According to optB88-vdW, the (110) surface plane of tetragonal ordered Hf0.25Zr0.5Ti0.25N [P4mm] (4.5 Å thick) has an electron work function of 2.98 eV.
At the r2SCAN level, the (110) surface plane of tetragonal La2AsSe [P4/mmm] (9.1 Å thick) (remark: doubtful) shows an electron work function of 2.71 eV.
According to PBEsol, a (10-10)-oriented film of TiV2 (roughly 13 Å in thickness, outermost V sites occupied by Nb) has an electron work function of 3.97 eV.
According to r2SCAN, the (100) surface plane of orthorhombic Ba2Sr3Pd [Immm] (8.8 Å thick) has an electron work function of 2.45 eV.
At the HSE12s level, the (0001) surface plane of D019 Ni3In (8.3 Å thick) (remark: doubtful) shows an electron work function of 4.52 eV.
According to LDA, the (100) surface of Au2Cu2Sn [P4/mbm] (3.5 Å film) (remark: doubtful) has an electron work function of 4.43 eV.
According to PBEsol, the (10-10) surface of Ta2IrAl3 [P63/mmc] (13.3 Å film) has an electron work function of 4.03 eV.
According to PBEsol, the (11-20) surface plane of trigonal ordered Ta0.5Nb0.5W2 [P-3m1] (9.0 Å thick) has an electron work function of 4.72 eV.
At the SG4 level, a (001)-oriented film of BaIrAs2 (~11 Å thick, indexed on the ordered crystal's axes, outermost Ir replaced by Ru) shows an electron work function of 3.22 eV.
At the r²SCAN+D3(BJ)+SOC level, the (11-20) surface plane of hexagonal SrCuGe [P-6m2] (6.2 Å thick) shows an electron work function of 3.12 eV.
At the PBEsol level, the (10-11) surface plane of rhombohedral RhPd4 [R-3m] (9.4 Å thick) shows an electron work function of 5.05 eV.
According to HSE12, the (110) surface plane of tetragonal HfTa5Mo4 [P4/mmm] (6.8 Å thick) has an electron work function of 4.75 eV.